First-principles data

Formula  Space group  Functional  Volume [Å³ per atom]
monoclinic ordered Ge0.375Sn0.375Si0.25  Cm, No. 8  DFT-PBEsol  26.1